rev-vdW-DF2 predicts that a neutral W vacancy (VW) in WRu₃Si₂ [P4/mmm, #123] (calculated in a cell of 24 atoms) has a density of states N(E) averaged over approximately E_F ± 0.4 eV of 0.494 states/eV per atom.
r²SCAN gives vanadium incorporated on the Si sublattice in high-temperature barium metasilicate (1/8 substitution) (remark: doubtful) a theoretical largest energy gap near the Fermi level of 2.288 eV.